DFT results

Within PBEsol on HSE06 geometries, a nearest-neighbor Mn$_\text{Ga}$–Sc$_\text{Ga}$ pair in wurtzite GaN (charge 0, spin 2, about Cs symmetry, nucleus: Ga with 4 N at 1.93 to 1.96 Å, 3.22 Å from the atom with the most spin, mean of 2 alike) is found to have a ⁶⁹Ga quadrupole coupling constant of -6.90 MHz and a Voronoi spin population of the atom of 0.016 electrons.